Simulation summary

| Compound | Symmetry | Theory | E_form [eV atom⁻¹] |
|---|---|---|---|
| scandium aluminum ruthenium oxide Sc2AlRuO6 | No. 146 | SevenNet-0 (machine-learned potential) | -2.68 |
| BaAg2TiSe4 | I222 | PBEsol | -0.92 |